Relaxed structures from a DFT study of an O vacancy near the interface of SiO2 on Si0.75Ge0.25(110) strained to Si

They can include metastable forms and reference structures, such as a clean host or a free molecule. Learned potentials proposed many of the starting structures, and made any amorphous part.

A periodic cell (Ge24H6O72Si128, charge +2), relaxed in r2SCAN:
230
Lattice="10.8886 0 0 0 11.5491 0 -0.1192 0.8476 31.2664" pbc="T T T"
Si 1.501 0.339 0.635
Si 7.944 2.165 0.65
Si 1.523 4.101 0.583
Si 2.869 6.045 0.697
Si 7.975 6.079 0.691
Si 1.473 7.91 0.669
Si 2.733 9.895 0.709
Si 2.911 2.209 0.795
Si 8.093 9.943 0.817
Si 6.645 0.219 0.852
Si 6.69 4.135 0.857
Si 6.729 8.046 0.868
Si 0.009 0.309 2.512
Si 9.504 2.206 2.465
Si 0.023 4.123 2.473
Si 9.51 6.03 2.495
Ge 0.023 7.958 2.58
Si 9.55 9.931 2.631
Si 4.035 6.056 2.724
Si 3.991 9.914 2.699
Si 5.359 0.249 2.781
Si 4.059 2.181 2.8
Ge 5.401 4.127 2.82
Ge 5.396 8.006 2.804
Si 1.242 0.275 4.546
Si 8.162 2.197 4.469
Si 1.293 4.161 4.498
Si 8.2 6.049 4.505
Si 6.791 0.292 4.617
Ge 2.616 2.2 4.649
Si 2.669 6.051 4.61
Si 1.306 7.95 4.615
Ge 2.646 9.908 4.638
Ge 8.187 9.907 4.605
Si 6.861 4.133 4.661
Si 6.827 7.952 4.678
Si 10.847 0.248 6.507
Ge 9.466 2.173 6.482
Ge -0.023 4.152 6.493
Si 4.082 6.045 6.507
Si 9.499 6.091 6.466
Si 10.861 7.983 6.547
Si 5.457 0.26 6.556
Ge 4.078 2.209 6.59
Si 5.466 4.146 6.551
Si 5.429 7.975 6.57
Si 4.082 9.904 6.561
Si 9.512 9.892 6.58
Ge 8.115 6.064 8.409
Ge 1.341 0.269 8.465
Si 6.789 0.268 8.485
Si 2.696 2.22 8.523
Si 8.12 2.192 8.466
Si 1.333 4.107 8.472
Si 6.771 4.103 8.483
Ge 2.711 6.051 8.47
Si 1.338 7.998 8.469
Si 6.744 8.007 8.52
Si 2.733 9.878 8.493
Si 8.138 9.899 8.491
Si 9.483 2.188 10.392
Si -0.021 4.086 10.394
Ge 5.406 4.122 10.441
Si 4.069 6.084 10.425
Ge 9.541 6.063 10.37
Si 0.01 8.02 10.414
Si 9.507 9.9 10.403
Ge 5.399 11.816 10.437
Si 10.844 11.82 10.426
Si 4.006 2.2 10.454
Si 5.417 7.988 10.469
Si 4.03 9.867 10.459
Si 8.125 2.19 12.322
Si 1.309 4.097 12.333
Ge 2.662 6.062 12.345
Ge 8.122 6.052 12.338
Si 1.33 11.805 12.346
Si 2.666 2.183 12.377
Si 6.775 4.093 12.386
Si 1.302 8.022 12.386
Si 6.736 7.991 12.419
Si 2.696 9.903 12.402
Ge 8.149 9.898 12.37
Si 6.769 11.834 12.394
Si 9.523 6.061 14.246
Si 4.044 2.167 14.282
Ge 9.503 2.212 14.267
Si -0.006 4.146 14.272
Si 5.407 4.069 14.293
Ge 4.089 6.065 14.323
Si -0.046 7.982 14.32
Ge -0.001 11.775 14.335
Si 5.408 11.826 14.314
Si 5.409 8.034 14.375
Si 4.023 9.923 14.369
Si 9.467 9.865 14.358
Si 1.45 4.093 16.121
Ge 8.052 6.055 16.107
Si 2.762 2.156 16.236
Si 6.717 4.092 16.223
Si 8.058 9.914 16.247
Ge 8.17 2.19 16.292
Si 2.712 6.033 16.258
Ge 1.304 7.974 16.314
Si 1.343 11.842 16.317
Si 6.725 11.823 16.265
Si 6.682 8.013 16.364
Si 2.706 9.913 16.357
Si 9.509 5.969 17.926
Si 0.157 4.206 18.008
Si 9.41 9.997 18.133
Si 4.079 2.153 18.197
Si 9.649 2.343 18.189
Si 5.392 4.086 18.164
Si 3.993 5.964 18.212
Si 10.647 7.995 18.174
Si -0.033 11.836 18.246
Si 5.414 11.763 18.219
Si 5.291 7.896 18.341
Si 3.986 9.923 18.368
O 8.536 5.565 19.217
H 3.165 2.182 19.381
O 8.693 2.81 19.49
O 6.355 4.084 19.529
O 0.98 4.363 19.451
O 3.105 5.94 19.614
O 8.545 10.121 19.559
O 0.864 11.612 19.625
O 6.364 11.671 19.59
Si 7.93 4.194 19.805
O 6.145 7.604 19.802
O 3.094 10.177 19.762
Si 1.83 5.353 20.401
Si 0.201 7.933 20.449
Si 7.432 10.841 20.448
Si 1.738 10.608 20.538
O 0.943 6.579 20.969
O 0.959 9.268 20.986
H 9.754 7.945 21.101
Si 6.148 8.165 21.285
O 8.141 4.453 21.405
O 6.748 9.65 21.355
O 8.06 11.91 21.514
O 2.296 4.519 21.708
O 1.976 11.387 21.947
O 4.725 8.13 22.037
O 7.146 7.122 22.331
O 4.798 3.994 22.464
Si 7.892 5.513 22.519
O 3.001 2.114 22.558
Si 3.214 3.712 22.715
Si 7.607 0.935 22.934
O 6.755 2.283 22.921
Si 2.151 0.89 23.124
O 9.19 6.319 23.12
Si 5.961 3.561 23.502
Si 4.466 8.32 23.628
O 8.386 9.165 23.627
O 0.71 1.554 23.697
O 7.013 4.8 23.652
Si 8.296 7.575 23.674
O 6.791 11.356 23.727
O 8.976 1.248 23.801
O 3.206 9.252 23.961
O 4.186 6.849 24.245
O 5.841 8.968 24.237
O 2.872 4.049 24.272
Si 7.121 9.936 24.4
O 2.775 11.751 24.441
Si 10.273 1.772 24.472
O 5.301 3.281 24.948
O 0.817 10.172 24.876
Si 2.441 10.252 24.99
O 7.946 7.132 25.172
H 0.346 9.419 25.244
Si 3.865 3.788 25.543
O 10.111 2.619 25.769
Si 3.672 6.693 25.786
O 2.078 6.988 25.883
O 7.583 10.207 25.91
O 10.38 7.204 26.156
O 9.072 4.951 26.291
O 4.026 5.207 26.309
Si 8.899 6.567 26.381
O 3.267 2.652 26.493
O 2.917 9.984 26.504
H 6.54 0.863 26.638
O 4.459 7.839 26.59
Si 9.438 3.546 27.003
Si 0.894 7.077 26.981
Si 6.735 11.025 27.061
O 5.335 10.277 27.194
Si 4.121 9.252 27.317
O 8.131 2.842 27.613
O 8.232 7.086 27.73
O 1.369 1.337 27.771
Si 2.668 2.282 27.946
O 0.936 5.806 27.933
O 1.069 8.375 27.897
O 10.508 3.657 28.183
O 7.506 10.933 28.462
O 9.884 12.069 28.542
O 2.207 3.65 28.68
O 9.719 9.475 28.683
O 3.757 1.486 28.831
Si 0.842 4.493 28.854
O 7.416 4.974 28.886
O 3.879 8.866 28.858
Si 7.44 3.377 29.009
Si 0.556 12.165 28.98
O 5.918 2.869 29.05
Si 7.459 6.567 29.06
O 5.952 7.158 29.093
Si 0.386 9.227 29.083
O 1.138 10.662 29.136
Si 8.964 10.848 29.113
Si 4.807 2.078 29.922
Si 4.791 7.982 29.887
O 8.307 2.921 30.3
O 8.349 6.972 30.348
O 0.687 1.39 30.387
O 0.575 4.858 30.39
O 0.489 8.537 30.526
O 3.8 6.972 30.666
O 8.9 10.917 30.711
O 5.549 0.923 30.764
H 3.558 10.758 30.833
O 3.989 3.061 30.902
O 5.538 9.011 30.871
H 5.625 5.037 30.979

A periodic cell (Ge24H6O72Si128, charge +2), relaxed in r2SCAN:
230
Lattice="10.8886 0 0 0 11.5491 0 -0.1192 0.8476 31.2664" pbc="T T T"
Si 1.493 4.126 0.51
Si 1.472 0.35 0.592
Si 7.921 2.182 0.597
Si 2.851 6.07 0.642
Si 7.947 6.099 0.615
Si 2.892 2.227 0.738
Si 1.443 7.931 0.653
Si 2.711 9.907 0.69
Si 6.614 0.238 0.825
Si 6.664 4.158 0.817
Si 6.689 8.064 0.829
Si 8.062 9.955 0.783
Si 9.479 2.228 2.43
Si 0.015 4.138 2.433
Si -0.002 0.322 2.492
Si 9.479 6.047 2.452
Ge 0 7.969 2.57
Si 9.524 9.952 2.603
Si 4.017 6.069 2.683
Si 3.97 9.931 2.68
Si 5.339 0.264 2.766
Si 4.024 2.206 2.767
Ge 5.398 4.132 2.797
Ge 5.386 8.009 2.788
Si 8.155 2.204 4.443
Si 1.225 0.293 4.528
Si 1.271 4.182 4.47
Si 8.195 6.053 4.483
Si 6.768 0.312 4.604
Ge 2.609 2.208 4.638
Si 2.665 6.056 4.582
Si 1.285 7.964 4.602
Ge 2.642 9.909 4.633
Ge 8.179 9.915 4.589
Si 6.841 4.15 4.655
Si 6.81 7.968 4.667
Si 10.849 0.245 6.503
Ge 9.453 2.188 6.464
Ge -0.021 4.15 6.485
Si 4.066 6.059 6.496
Si 9.485 6.105 6.461
Si 5.454 0.263 6.556
Ge 4.063 2.225 6.587
Si 5.464 4.15 6.555
Si 5.43 7.975 6.572
Si 10.861 7.982 6.551
Si 4.068 9.916 6.565
Si 9.498 9.905 6.573
Ge 8.129 6.058 8.43
Ge 1.331 0.283 8.471
Si 6.779 0.278 8.49
Si 2.703 2.22 8.537
Si 8.128 2.188 8.464
Si 1.322 4.122 8.48
Si 6.766 4.115 8.496
Ge 2.716 6.05 8.472
Si 1.324 8.009 8.488
Si 6.74 8.019 8.529
Si 2.734 9.874 8.51
Si 8.147 9.897 8.501
Si 9.481 2.195 10.396
Si -0.011 4.08 10.418
Si 4.069 6.093 10.436
Ge 9.534 6.07 10.42
Si 9.504 9.908 10.426
Si -0.032 11.815 10.447
Si 4.006 2.211 10.478
Ge 5.424 4.118 10.474
Si 0.018 8.013 10.451
Si 5.433 7.981 10.489
Si 4.023 9.873 10.486
Ge 5.41 11.808 10.458
Si 8.137 2.185 12.332
Si 2.686 2.181 12.418
Si 1.314 4.105 12.365
Si 6.779 4.1 12.441
Ge 8.142 6.045 12.417
Ge 2.683 6.053 12.365
Si 1.303 8.019 12.432
Si 2.709 9.89 12.447
Ge 8.167 9.892 12.405
Si 1.34 11.811 12.37
Si 6.769 11.84 12.422
Si 6.742 7.997 12.45
Si 4.058 2.174 14.333
Ge 9.516 2.22 14.268
Si 0.016 4.143 14.321
Ge 4.099 6.063 14.348
Si 5.435 4.063 14.372
Si 9.521 6.06 14.359
Si -0.019 7.963 14.389
Si 5.432 8.019 14.411
Si 4.029 9.913 14.424
Si 9.49 9.864 14.397
Ge 0.025 11.775 14.365
Si 5.421 11.813 14.352
Si 1.465 4.093 16.181
Si 2.801 2.163 16.305
Ge 8.203 2.186 16.286
Si 6.732 4.086 16.325
Si 2.75 6.017 16.292
Ge 8.077 6.04 16.263
Si 8.077 9.893 16.274
Si 1.373 11.845 16.34
Si 6.755 11.822 16.282
Ge 1.309 7.955 16.406
Si 6.684 8.015 16.41
Si 2.716 9.903 16.417
Si 0.197 4.183 18.104
Si 9.515 5.92 18.133
Si 9.675 2.31 18.188
Si 4.057 5.984 18.243
Si 9.423 9.952 18.172
Si -0.033 11.795 18.238
Si 5.456 11.773 18.249
Si 4.13 2.171 18.273
Si 5.477 4.094 18.34
Si 10.669 7.954 18.295
Si 5.305 7.943 18.404
Si 3.99 9.969 18.441
H 3.183 2.134 19.426
O 8.62 2.703 19.384
O 1.056 4.339 19.513
O 8.655 5.451 19.463
O 3.077 6.029 19.556
O 8.572 10.111 19.569
O 0.846 11.56 19.598
O 6.443 11.674 19.554
O 6.432 4.093 19.691
O 6.174 7.659 19.787
O 3.123 10.299 19.812
Si 8.019 4.066 20.038
Si 1.92 5.352 20.452
Si 7.461 10.837 20.491
Si 0.28 7.93 20.589
Si 1.746 10.673 20.613
O 1.011 6.548 21.047
O 1.081 9.263 21.039
H 9.842 7.953 21.234
Si 6.206 8.133 21.337
O 6.746 9.66 21.334
O 8.092 11.91 21.51
O 8.421 3.962 21.578
O 2.557 4.529 21.664
O 1.849 11.553 21.947
O 4.717 8.179 21.985
O 7.106 7.113 22.245
O 3.107 2.117 22.598
O 4.995 3.959 22.603
Si 3.393 3.7 22.746
Si 7.717 0.809 23.022
Si 1.962 1.104 23.132
O 6.533 1.903 23.075
Si 8.847 4.37 23.09
O 9.27 5.965 23.126
O 0.636 2.01 23.452
Si 8.184 7.141 23.478
Si 4.505 8.385 23.584
O 8.53 8.738 23.643
O 9.037 1.368 23.732
Si 6.085 3.342 23.652
O 7.186 11.072 23.8
O 7.41 4.244 23.879
O 3.369 9.474 23.917
Si 10.105 2.54 24.05
O 4.054 6.945 24.192
O 5.929 8.852 24.206
O 2.943 4.099 24.259
Si 7.355 9.603 24.4
O 2.418 11.869 24.477
H 0.526 8.968 24.695
O 0.817 9.881 24.701
Si 2.365 10.301 24.9
O 7.807 6.807 25.041
O 5.317 3.262 25.086
Si 3.879 3.84 25.565
O 10.13 2.697 25.686
Si 3.585 6.747 25.731
O 1.978 6.995 25.837
O 7.662 9.807 25.978
O 10.272 7.224 26.14
O 3.997 5.286 26.295
Si 8.796 6.534 26.295
O 9.078 4.953 26.383
O 2.84 10.076 26.447
H 6.848 12.206 26.396
O 3.207 2.745 26.527
O 4.346 7.891 26.569
Si 9.466 3.491 26.93
Si 0.793 7.07 26.93
Si 6.828 10.844 26.926
O 5.314 10.333 27.051
Si 4.066 9.348 27.216
O 8.129 2.837 27.59
O 8.104 7.105 27.634
O 1.347 1.335 27.797
Si 2.62 2.311 27.948
O 0.86 5.776 27.873
O 1.036 8.32 27.917
O 10.475 3.583 28.199
O 7.455 10.83 28.425
O 9.835 12.033 28.532
O 9.682 9.427 28.714
O 3.719 1.51 28.837
O 2.157 3.646 28.756
Si 0.774 4.483 28.81
O 3.886 9.004 28.801
O 7.356 4.989 28.919
Si 7.447 3.389 28.951
Si 7.397 6.591 28.978
Si 0.505 12.145 28.952
O 5.93 2.856 29.055
O 5.894 7.187 29.08
Si 0.357 9.203 29.062
O 1.095 10.644 29.15
Si 8.912 10.806 29.069
Si 4.743 8.065 29.805
Si 4.797 2.083 29.888
O 8.3 2.949 30.281
O 8.29 7.017 30.285
O 0.611 1.353 30.391
O 0.515 4.898 30.362
O 0.463 8.536 30.536
O 3.729 7.067 30.599
O 8.838 10.923 30.682
O 5.507 0.919 30.766
H 3.549 10.772 30.828
O 4.013 3.07 30.913
O 5.487 9.039 30.864
H 5.551 5.062 30.983

A periodic cell (Ge24H6O72Si128, charge +1, net moment 1 μB), relaxed in r2SCAN:
230
Lattice="10.8886 0 0 0 11.5491 0 -0.1192 0.8476 31.2664" pbc="T T T"
Si 1.501 0.347 0.633
Si 7.946 2.178 0.639
Si 1.525 4.113 0.563
Si 2.874 6.058 0.686
Si 7.974 6.093 0.691
Si 1.473 7.92 0.676
Si 2.732 9.904 0.712
Si 6.65 0.229 0.847
Si 2.914 2.219 0.783
Si 8.091 9.948 0.816
Si 6.69 4.147 0.854
Si 6.723 8.055 0.877
Si 0.011 0.32 2.513
Si 9.504 2.217 2.461
Si 0.029 4.133 2.465
Si 9.51 6.038 2.495
Ge 0.023 7.967 2.586
Si 9.551 9.941 2.629
Si 4.034 6.061 2.719
Si 3.992 9.924 2.7
Si 5.36 0.259 2.777
Si 4.056 2.19 2.795
Ge 5.403 4.134 2.82
Ge 5.392 8.012 2.811
Si 1.24 0.283 4.548
Si 8.163 2.205 4.467
Si 1.291 4.168 4.495
Si 8.201 6.055 4.505
Si 6.79 0.3 4.616
Ge 2.616 2.207 4.647
Si 2.669 6.057 4.607
Si 1.306 7.957 4.618
Ge 2.646 9.917 4.639
Ge 8.186 9.915 4.603
Si 6.859 4.139 4.663
Si 6.827 7.958 4.68
Si 10.846 0.254 6.509
Ge 9.465 2.178 6.482
Ge -0.022 4.157 6.492
Si 4.08 6.05 6.506
Si 9.498 6.096 6.466
Si 10.861 7.989 6.55
Si 5.457 0.266 6.556
Ge 4.076 2.214 6.589
Si 5.466 4.151 6.552
Si 5.429 7.981 6.572
Si 4.082 9.909 6.562
Si 9.51 9.898 6.58
Ge 8.114 6.068 8.409
Ge 1.339 0.273 8.466
Si 6.787 0.271 8.487
Si 2.696 2.224 8.524
Si 8.118 2.196 8.466
Si 1.332 4.11 8.472
Si 6.769 4.107 8.486
Ge 2.711 6.055 8.471
Si 1.336 8.002 8.471
Si 6.742 8.011 8.523
Si 2.732 9.882 8.495
Si 8.137 9.903 8.492
Si 9.48 2.19 10.392
Si -0.022 4.088 10.394
Ge 5.404 4.125 10.445
Si 4.066 6.086 10.429
Ge 9.539 6.065 10.371
Si 0.009 8.023 10.417
Si 9.505 9.902 10.405
Ge 5.398 11.819 10.44
Si 10.843 11.822 10.427
Si 4.003 2.202 10.456
Si 5.416 7.99 10.472
Si 4.028 9.869 10.462
Si 8.123 2.191 12.323
Si 1.306 4.098 12.334
Ge 8.121 6.053 12.34
Si 1.327 11.806 12.348
Si 2.663 2.185 12.38
Si 6.772 4.094 12.391
Ge 2.661 6.064 12.351
Si 1.298 8.023 12.389
Si 6.734 7.992 12.423
Si 2.693 9.904 12.406
Ge 8.148 9.899 12.373
Si 6.766 11.835 12.398
Si 9.52 6.061 14.248
Si 4.042 2.167 14.285
Ge 9.501 2.212 14.267
Si -0.007 4.146 14.275
Si 5.404 4.069 14.299
Ge 4.085 6.065 14.333
Si -0.047 7.982 14.325
Ge -0.002 11.775 14.338
Si 5.404 11.825 14.318
Si 5.406 8.035 14.379
Si 4.018 9.922 14.375
Si 9.464 9.864 14.363
Si 1.453 4.092 16.121
Ge 8.043 6.057 16.103
Si 2.765 2.155 16.242
Si 6.713 4.09 16.23
Ge 8.166 2.187 16.288
Si 2.712 6.034 16.272
Ge 1.298 7.972 16.322
Si 8.052 9.914 16.251
Si 1.345 11.841 16.317
Si 6.718 11.821 16.269
Si 6.672 8.013 16.371
Si 2.705 9.909 16.366
Si 9.502 5.969 17.92
Si 0.15 4.208 18.001
Si 9.407 10.002 18.136
Si 4.081 2.146 18.206
Si 9.648 2.339 18.181
Si 5.39 4.082 18.178
Si 3.989 5.958 18.235
Si 10.636 7.995 18.175
Si -0.03 11.835 18.246
Si 5.413 11.751 18.232
Si 5.293 7.891 18.363
Si 3.978 9.917 18.387
O 8.523 5.555 19.196
H 3.157 2.179 19.381
O 0.967 4.373 19.438
O 8.677 2.802 19.462
O 6.353 4.082 19.538
O 3.098 5.918 19.628
O 8.551 10.132 19.555
O 0.875 11.615 19.609
O 6.364 11.645 19.587
Si 7.931 4.187 19.81
O 6.177 7.602 19.794
O 3.086 10.177 19.768
Si 1.811 5.344 20.416
Si 0.191 7.943 20.453
Si 7.447 10.85 20.471
Si 1.736 10.628 20.562
O 0.935 6.588 20.957
O 0.946 9.28 20.973
H 9.741 7.945 21.094
Si 6.196 8.143 21.292
O 8.178 4.442 21.394
O 6.785 9.632 21.356
O 8.067 11.931 21.502
O 2.235 4.505 21.721
O 1.972 11.404 21.95
O 4.768 8.095 22.027
O 7.189 7.097 22.322
O 4.722 4.02 22.46
Si 7.916 5.462 22.543
O 2.95 2.109 22.622
Si 3.148 3.703 22.746
O 6.589 2.226 22.817
Si 7.64 1.009 22.93
O 9.204 6.271 23.15
Si 2.02 0.912 23.166
Si 5.899 3.527 23.457
O 6.98 4.749 23.618
Si 4.537 8.317 23.623
O 8.46 9.134 23.616
O 0.604 1.546 23.652
O 8.917 1.553 23.72
Si 8.322 7.548 23.68
O 6.897 11.361 23.728
O 3.311 9.281 23.943
O 5.932 8.949 24.193
O 2.836 4.096 24.297
O 4.23 6.858 24.256
Si 7.204 9.935 24.376
O 2.673 11.727 24.461
Si 10.227 1.425 24.682
O 0.849 9.933 24.775
O 5.262 3.27 24.923
Si 2.433 10.205 24.957
H 0.419 9.155 25.137
O 7.962 7.127 25.181
Si 3.848 3.801 25.541
O 10.119 2.665 25.745
Si 3.702 6.702 25.791
O 2.107 7.009 25.892
O 7.61 10.154 25.913
O 10.4 7.217 26.174
O 9.069 4.974 26.339
O 4.044 5.215 26.318
Si 8.915 6.573 26.396
O 3.26 2.674 26.51
O 2.904 9.958 26.486
H 6.619 0.853 26.609
O 4.492 7.844 26.602
Si 9.467 3.518 26.951
Si 0.919 7.074 26.987
Si 6.764 11.01 27.029
O 5.331 10.315 27.151
Si 4.132 9.272 27.292
O 8.138 2.862 27.613
O 8.242 7.116 27.741
O 1.376 1.328 27.794
O 0.97 5.79 27.923
O 1.092 8.351 27.938
Si 2.665 2.286 27.953
O 10.491 3.661 28.196
O 7.5 10.897 28.456
O 9.875 12.063 28.562
O 2.197 3.635 28.72
O 9.726 9.463 28.689
O 3.768 1.498 28.835
Si 0.827 4.484 28.844
O 3.906 8.908 28.848
O 7.413 4.997 28.924
Si 7.465 3.396 28.996
Si 0.547 12.162 28.984
O 5.94 2.884 29.068
Si 7.473 6.589 29.061
O 5.967 7.186 29.111
Si 0.391 9.223 29.091
Si 8.958 10.831 29.105
O 1.134 10.66 29.159
Si 4.821 2.09 29.916
Si 4.797 8.014 29.878
O 8.32 2.939 30.305
O 0.67 1.383 30.402
O 0.569 4.877 30.386
O 8.357 6.998 30.36
O 0.478 8.547 30.548
O 3.797 7.006 30.655
O 8.886 10.896 30.708
O 5.551 0.928 30.767
H 3.56 10.766 30.84
O 4.008 3.065 30.914
O 5.53 9.031 30.89
H 5.61 5.056 30.991

A periodic cell (Ge24H6O72Si128, charge +1, net moment 1 μB), relaxed in r2SCAN:
230
Lattice="10.8886 0 0 0 11.5491 0 -0.1192 0.8476 31.2664" pbc="T T T"
Si 1.499 0.344 0.634
Si 7.945 2.175 0.642
Si 1.521 4.107 0.564
Si 2.869 6.053 0.684
Si 7.971 6.091 0.691
Si 1.468 7.916 0.673
Si 2.729 9.9 0.712
Si 2.913 2.215 0.786
Si 8.087 9.945 0.816
Si 6.647 0.227 0.851
Si 6.688 4.144 0.855
Si 6.718 8.053 0.875
Si 0.009 0.316 2.514
Si 9.502 2.214 2.464
Si 0.026 4.13 2.466
Si 9.508 6.035 2.496
Ge 0.021 7.964 2.587
Si 9.549 9.937 2.629
Si 4.03 6.058 2.719
Si 3.989 9.921 2.701
Si 5.357 0.256 2.78
Si 4.055 2.188 2.798
Ge 5.401 4.132 2.82
Ge 5.389 8.009 2.81
Si 1.238 0.279 4.549
Si 8.161 2.202 4.468
Si 1.289 4.165 4.495
Si 8.199 6.052 4.506
Si 6.788 0.297 4.617
Ge 2.614 2.204 4.648
Si 2.667 6.054 4.607
Si 1.304 7.954 4.619
Ge 2.644 9.914 4.64
Ge 8.185 9.911 4.603
Si 6.858 4.136 4.663
Si 6.825 7.955 4.679
Si 10.844 0.25 6.51
Ge 9.463 2.175 6.483
Ge -0.024 4.154 6.493
Si 4.079 6.047 6.506
Si 9.497 6.093 6.467
Si 5.456 0.263 6.557
Ge 4.075 2.211 6.59
Si 5.465 4.147 6.553
Si 5.428 7.977 6.572
Si 10.86 7.986 6.55
Si 4.08 9.906 6.562
Si 9.509 9.894 6.58
Ge 8.114 6.064 8.411
Ge 1.338 0.269 8.467
Si 6.786 0.268 8.487
Si 2.695 2.22 8.525
Si 8.118 2.192 8.468
Si 1.331 4.107 8.473
Si 6.768 4.104 8.487
Ge 2.71 6.051 8.471
Si 1.336 7.999 8.472
Si 6.742 8.008 8.523
Si 2.732 9.879 8.496
Si 8.137 9.899 8.493
Si 9.481 2.187 10.394
Si -0.022 4.085 10.396
Ge 5.404 4.122 10.445
Si 4.066 6.083 10.429
Ge 9.539 6.062 10.372
Si 0.009 8.019 10.418
Si 9.505 9.899 10.406
Ge 5.398 11.815 10.441
Si 10.843 11.819 10.428
Si 4.003 2.199 10.457
Si 5.416 7.987 10.473
Si 4.028 9.866 10.463
Si 8.124 2.188 12.325
Si 1.307 4.095 12.336
Ge 8.121 6.05 12.341
Si 1.328 11.802 12.349
Si 2.664 2.181 12.381
Si 6.773 4.09 12.391
Ge 2.662 6.06 12.35
Si 1.299 8.02 12.39
Si 6.734 7.989 12.424
Si 2.695 9.901 12.407
Ge 8.149 9.896 12.374
Si 6.767 11.832 12.398
Si 9.521 6.058 14.248
Si 4.043 2.163 14.285
Ge 9.502 2.208 14.269
Si -0.006 4.143 14.276
Si 5.406 4.066 14.299
Ge 4.087 6.062 14.331
Si -0.046 7.978 14.325
Ge -0.001 11.771 14.338
Si 5.406 11.822 14.318
Si 5.408 8.031 14.381
Si 4.02 9.918 14.376
Si 9.465 9.86 14.364
Si 1.452 4.088 16.124
Ge 8.049 6.053 16.107
Si 2.765 2.151 16.241
Si 6.716 4.087 16.229
Ge 8.168 2.184 16.293
Si 2.712 6.03 16.268
Ge 1.299 7.969 16.322
Si 8.055 9.909 16.252
Si 1.344 11.837 16.319
Si 6.722 11.817 16.268
Si 6.676 8.009 16.372
Si 2.705 9.906 16.367
Si 9.508 5.966 17.924
Si 0.155 4.203 18.008
Si 9.408 9.994 18.139
Si 4.082 2.143 18.204
Si 9.649 2.337 18.188
Si 5.392 4.078 18.174
Si 3.992 5.955 18.227
Si 10.644 7.991 18.182
Si 5.415 11.749 18.228
Si -0.032 11.83 18.247
Si 5.293 7.887 18.363
Si 3.981 9.915 18.386
O 8.525 5.555 19.2
H 3.161 2.175 19.381
O 0.974 4.363 19.445
O 8.684 2.804 19.473
O 6.355 4.078 19.534
O 3.102 5.919 19.62
O 8.55 10.125 19.557
O 0.871 11.605 19.61
O 6.367 11.645 19.583
Si 7.931 4.189 19.813
O 6.166 7.589 19.799
O 3.091 10.181 19.768
Si 1.825 5.336 20.417
Si 0.206 7.934 20.46
Si 7.442 10.842 20.47
Si 1.739 10.624 20.563
O 0.947 6.575 20.966
O 0.964 9.269 20.977
H 9.755 7.939 21.098
Si 6.183 8.137 21.295
O 6.773 9.625 21.349
O 8.167 4.45 21.398
O 8.058 11.92 21.507
O 2.275 4.493 21.712
O 1.969 11.411 21.945
O 4.755 8.097 22.03
O 7.178 7.097 22.328
O 4.767 4.012 22.469
Si 7.928 5.473 22.55
O 3.001 2.096 22.607
Si 3.19 3.691 22.737
O 6.67 2.247 22.864
Si 7.641 0.966 22.951
O 9.21 6.299 23.144
Si 2.037 0.924 23.155
Si 5.937 3.534 23.483
O 0.632 1.577 23.631
O 7.01 4.762 23.644
Si 4.514 8.318 23.625
O 8.433 9.147 23.618
Si 8.312 7.562 23.682
O 6.822 11.343 23.706
O 8.948 1.328 23.801
O 3.289 9.284 23.945
Si 10.184 2.324 24.152
O 5.91 8.933 24.208
O 2.857 4.074 24.287
O 4.204 6.856 24.252
Si 7.17 9.937 24.379
O 2.663 11.737 24.458
O 0.83 9.954 24.796
O 5.284 3.276 24.94
Si 2.416 10.217 24.96
H 0.416 9.151 25.118
O 7.958 7.127 25.181
Si 3.859 3.796 25.544
O 10.109 2.615 25.762
Si 3.689 6.701 25.79
O 2.095 7.003 25.896
O 7.59 10.178 25.907
O 10.393 7.21 26.175
O 9.067 4.964 26.329
O 4.037 5.214 26.316
Si 8.91 6.566 26.393
O 3.269 2.669 26.51
O 2.901 9.966 26.486
H 6.581 0.866 26.618
O 4.48 7.844 26.599
Si 9.464 3.51 26.951
Si 0.909 7.074 26.992
Si 6.749 11.024 27.033
O 5.326 10.309 27.167
Si 4.122 9.271 27.293
O 8.136 2.861 27.616
O 8.239 7.106 27.74
O 1.381 1.326 27.799
O 0.96 5.792 27.931
O 1.082 8.353 27.939
Si 2.667 2.283 27.953
O 10.496 3.652 28.188
O 7.496 10.915 28.453
O 9.874 12.069 28.567
O 2.201 3.637 28.713
O 9.717 9.467 28.689
O 3.77 1.496 28.837
Si 0.828 4.478 28.844
O 3.894 8.898 28.848
O 7.412 4.993 28.929
Si 7.465 3.393 29
Si 0.547 12.164 28.985
O 5.94 2.881 29.074
Si 7.468 6.586 29.062
O 5.962 7.181 29.108
Si 0.381 9.225 29.092
Si 8.953 10.84 29.103
O 1.129 10.659 29.164
Si 4.82 2.087 29.92
Si 4.792 8.009 29.876
O 8.321 2.936 30.308
O 0.671 1.384 30.403
O 0.566 4.863 30.387
O 8.352 6.998 30.359
O 0.469 8.546 30.549
O 3.795 6.999 30.656
O 8.879 10.899 30.708
O 5.548 0.926 30.772
H 3.558 10.763 30.84
O 4.005 3.063 30.916
O 5.525 9.027 30.887
H 5.608 5.052 30.992
